Calculated properties

clean Nb(110) surface after uptake of 19.6 S atoms/nm², 0.92 nm² surface cell by r2SCAN+rVV10 (remark: a rebuilt layer, which a real surface needn't reach; from a provisional projection) → mean S-Nb ICOHP (added S bonded to 5 Nb) -2.59 eV, mean S-Nb bond order ICOBI (added S bonded to 5 Nb) 0.42